Computed values

crystal & case & theory & remark & result \\
\hline
bare W(100) & one impact of a neutral 8 eV He atom, incident along the normal, on a line that passes 0.19 Å from W 1.5 Å below the top and 0.21 Å from W 4.7 Å below the top, slab at 0 K, depths below the host's highest atom, negative above it & r²SCAN molecular dynamics & one trajectory, not a mean & distance of the incident particle from the nearest target atom 22.7 fs into the simulation 1.49 Å; distance of the incident particle from the nearest target atom 27.7 fs into the simulation 1.74 Å; distance of the incident particle from the nearest target atom 31.8 fs into the simulation 1.76 Å; distance of the incident particle from the nearest target atom 35.5 fs into the simulation 2.09 Å; distance of the incident particle from the nearest target atom 42.5 fs into the simulation 3.08 Å; distance of the incident particle from the nearest target atom 46 fs into the simulation 3.65 Å \\
Si(100)-(2×1):F with one F per dimer Si atom & one impact of a neutral 25 eV Ar atom, incident along the normal, aimed at a point 0.1 Å from the highest atom, which is F, on a line that passes 0.11 Å from F 1.5 Å above the top and 0.60 Å from Si at the top, slab at 0 K, depths below the host's highest atom, negative above it & r²SCAN molecular dynamics & one trajectory, not a mean & distance of the incident particle from the nearest target atom 88.1 fs into the simulation 3.15 Å; distance of the incident particle from the nearest target atom 129.5 fs into the simulation 2.83 Å; distance of the incident particle from the nearest target atom 213.5 fs into the simulation 3.08 Å; distance of the incident particle from the nearest target atom 294.3 fs into the simulation 3.09 Å; distance of the incident particle from the nearest target atom 387.3 fs into the simulation 3.00 Å; distance of the incident particle from the nearest target atom 441.3 fs into the simulation 3.57 Å \\